DFT results

Au2V5Zr in P-4m2 | HSE06 | theoretical Eg: 0.00 eV
NiTa in P4/nmm | HSE12s | theoretical Eg: 0.00 eV
MgO3Zr in R-3 | HSE06 | theoretical Eg: 6.24 eV
RuV2 in P-3m1 | HSE06 | theoretical Eg: 0.00 eV
ordered Ba0.25Ca0.75S in P4/mmm | CAM-B3LYP+SOC | theoretical Eg: 6.02 eV
Cl6SnZn in R-3 | LDA | theoretical Eg: 1.66 eV
Nb4ZnC2S in P-6m2 | HSE06 | theoretical Eg: 0.00 eV
ordered Mg0.5Zn0.5O in P4/nmm, +3% uniaxial deformation along [100], cell otherwise fixed | LDA | theoretical Eg: 2.02 eV; vs experiment: Mg0.5Zn0.5O (alloy): band gap 4.5 eV (film)